{"formula": "Tl3Y(PO4)2", "sg": "P-3m1", "xc": "r2SCAN", "electron effective mass in the ab plane [m₀]": 0.66, "electron effective mass along [001] [m₀]": 0.69}
{"formula": "CeAgTeSe", "sg": "R3̄m, #166", "xc": "r2SCAN+rVV10", "electron effective mass in the ab plane [m₀]": 20, "electron effective mass along [001] [m₀]": 23}
{"formula": "NaEuTiNbO₆F", "sg": "Imma, #74", "xc": "r2SCAN", "electron mass parallel to the a-axis [m₀]": 3.9, "electron effective mass along [001] [m₀]": 8.5, "electron m* (∥ b) [m₀]": 13}
{"formula": "Ag₂Sc₂ZrS₆", "sg": "P3̄1m, #162", "xc": "r2SCAN", "electron effective mass in the ab plane [m₀]": 0.57, "electron effective mass along [001] [m₀]": 0.86}
{"formula": "Ag₅AsSe₄", "sg": "P1, #1", "xc": "r2SCAN+rVV10", "electron effective mass at 20° from [11̄1̄] [m₀]": 0.30, "electron effective mass at 7° from [11̄1] [m₀]": 0.44, "electron effective mass at 22° from [110] [m₀]": 0.76}
{"formula": "NpGeI6", "sg": "C2/m", "xc": "r2SCAN+rVV10", "electron effective mass at 12° from [101̄] [m₀]": 1.5, "electron effective mass at 12° from [101] [m₀]": 6.0, "electron m* (∥ b) [m₀]": 31}
{"formula": "Ag₂CrF₅", "sg": "Immm, #71", "xc": "r2SCAN+U", "electron m* (∥ b) [m₀]": 0.57, "electron mass parallel to the a-axis [m₀]": 0.61, "electron effective mass along [001] [m₀]": 0.75}
{"formula": "Cd₂P₃I", "sg": "C2/c, #15", "xc": "r2SCAN", "mn* at 10° to the bc-plane normal [m₀]": 0.24, "electron m* (∥ b) [m₀]": 0.36, "electron mass 10° off the c-axis [m₀]": 0.37}
{"formula": "MgTaNbO₆", "sg": "P2₁2₁2, #18", "xc": "r2SCAN", "electron effective mass along [001] [m₀]": 11, "electron mass parallel to the a-axis [m₀]": 14, "electron m* (∥ b) [m₀]": 24}
{"formula": "MnAuCl4", "sg": "C2/c", "xc": "r2SCAN+U+rVV10", "electron effective mass at 12° from [101̄] [m₀]": 4.3, "electron effective mass at 19° from [101] [m₀]": 9.1, "electron m* (∥ b) [m₀]": 12}
{"formula": "SnSi₂O₆", "sg": "C2/c, #15", "xc": "r2SCAN", "electron m* at 3° relative to the a axis [m₀]": 0.45, "electron m* (∥ b) [m₀]": 0.50, "me* at 3° from the ab-plane normal [m₀]": 0.58}
{"formula": "Cs₄MnF₆", "sg": "R3̄c, #167", "xc": "r2SCAN+U", "electron effective mass in the ab plane [m₀]": 0.52, "electron effective mass along [001] [m₀]": 0.50}
{"formula": "CsMn₂SbCl₈", "sg": "R32, #155", "xc": "r2SCAN+U+rVV10", "electron effective mass in the ab plane [m₀]": 6.2, "electron effective mass along [001] [m₀]": 20}
{"formula": "CsDy₂Ag₃Te₅", "sg": "Cmcm, #63", "xc": "r2SCAN+rVV10", "electron mass parallel to the a-axis [m₀]": 0.24, "electron effective mass along [001] [m₀]": 1.5, "electron m* (∥ b) [m₀]": 2.1}
{"formula": "CaPb2SnS4", "sg": "P2/m", "xc": "r2SCAN+rVV10", "electron m* (∥ b) [m₀]": 0.098, "me* along [101] [m₀]": 0.14, "me* along [101̄] [m₀]": 0.64}
{"formula": "NaRhSi₂O₆", "sg": "C2/c, #15", "xc": "r2SCAN", "electron m* at 8° relative to the a axis [m₀]": 1.3, "electron m* (∥ b) [m₀]": 1.9, "me* at 8° from the ab-plane normal [m₀]": 5.0}
{"formula": "AgNbO3", "sg": "Cmcm", "xc": "r2SCAN", "electron m* (∥ b) [m₀]": 0.32, "electron effective mass along [001] [m₀]": 0.33, "electron mass parallel to the a-axis [m₀]": 2.6}
{"formula": "ZnV3(P2O7)2", "sg": "P21/c", "xc": "r2SCAN+U", "electron effective mass at 2° from [101̄] [m₀]": 0.68, "electron m* (∥ b) [m₀]": 0.72, "electron effective mass at 16° from [101] [m₀]": 0.79}
{"formula": "C₁₈H₁₆N₆", "sg": "P2₁/c, #14", "xc": "r2SCAN+rVV10", "mn* at 18° to the bc-plane normal [m₀]": 5.0, "electron mass 18° off the c-axis [m₀]": 8.2, "electron m* (∥ b) [m₀]": 45}
{"formula": "NaLiCa₂Cl₆", "sg": "R3, #146", "xc": "r2SCAN+rVV10", "electron effective mass in the ab plane [m₀]": 0.47, "electron effective mass along [001] [m₀]": 0.55}
{"formula": "Sr2ScGaTe5", "sg": "Cmc21", "xc": "r2SCAN+rVV10", "electron mass parallel to the a-axis [m₀]": 0.17, "electron effective mass along [001] [m₀]": 0.32}
{"formula": "Rb2BaCdAs2", "sg": "Pmc21", "xc": "r2SCAN+rVV10", "electron mass parallel to the a-axis [m₀]": 0.11, "electron effective mass along [001] [m₀]": 0.18, "electron m* (∥ b) [m₀]": 0.21}
{"formula": "NaMg₃AlMo₅O₂₀", "sg": "P1̄, #2", "xc": "r2SCAN", "me* at 12° from b [m₀]": 13}
{"formula": "RbNbO(P₂O₇)", "sg": "P2₁/c, #14", "xc": "r2SCAN", "electron mass parallel to the a-axis [m₀]": 0.97}
{"formula": "Tl₃Pb₂USe₆", "sg": "C2/m, #12", "xc": "r2SCAN+rVV10", "electron m* at 2° relative to the a axis [m₀]": 3.1, "electron m* (∥ b) [m₀]": 5.0}
{"formula": "TlRuO₃", "sg": "R3̄, #148", "xc": "r2SCAN+rVV10", "electron effective mass in the ab plane [m₀]": 5.9, "electron effective mass along [001] [m₀]": 4.9}
{"formula": "lithium titanyl arsenate", "sg": "Pnma, #62", "xc": "r2SCAN", "electron m* (∥ b) [m₀]": 3.3, "electron mass parallel to the a-axis [m₀]": 32}
{"formula": "tungsten hexachloride", "sg": "P3̄m1, #164", "xc": "r2SCAN+rVV10", "electron effective mass in the ab plane [m₀]": 2.1, "electron effective mass along [001] [m₀]": 0.72}
{"formula": "NaScSiO₄", "sg": "Pnma, #62", "xc": "r2SCAN", "electron m* (∥ b) [m₀]": 1.5, "electron mass parallel to the a-axis [m₀]": 1.9, "electron effective mass along [001] [m₀]": 2.1}
{"formula": "RbSnSbTe3", "sg": "P21/m", "xc": "r2SCAN+rVV10", "electron m* (∥ b) [m₀]": 0.15, "me* along [101] [m₀]": 1.2, "electron effective mass at 13° from [101̄] [m₀]": 4.3}
{"formula": "Ba₃Rh₂WO₉", "sg": "P6₃/mmc, #194", "xc": "r2SCAN", "electron effective mass in the ab plane [m₀]": 3.8, "electron effective mass along [001] [m₀]": 1.2}
{"formula": "LiGd₂AsS₂", "sg": "Immm, #71", "xc": "r2SCAN", "electron mass parallel to the a-axis [m₀]": 0.22, "electron effective mass along [001] [m₀]": 0.41, "electron m* (∥ b) [m₀]": 1.4}